Simulation summary

unsupported 3-cation-layer (111) slab cleaved from ferroelectric o-HfO2 (Pca21), polar axis along c, clean surfaces | r2SCAN+rVV10 (remark: not checked against measurements; the k-mesh can miss a band edge) | ionization energy (IE) of the surface toward which the polarization points: 6.06 eV | IP on the negative side of the polarization: 7.25 eV | electron affinity of the positive polar surface: 2.22 eV | electron affinity (EA) on the face with negative polarisation charge: 3.41 eV | theoretical E_gap (counting any surface states): 3.8 eV
a free-standing (001) film of 6 cation layers cut from polar orthorhombic (Pca21) Hf0.5Zr0.5O2, polar axis c, Hf and Zr in alternate planes, with 1 × (O replaced by N on the positive face and O replaced by F on the negative face) per 26 Å² cell | one-shot HSE06 on r2SCAN+rVV10 orbitals and geometries (remark: not checked against measurements; the k-mesh can miss a band edge) | ionization energy (IE) of the surface toward which the polarization points: 8.00 eV | IP on the negative side of the polarization: 7.55 eV | electron affinity of the positive polar surface: 3.46 eV | electron affinity (EA) on the face with negative polarisation charge: 3.01 eV | theoretical E_gap (counting any surface states): 4.5 eV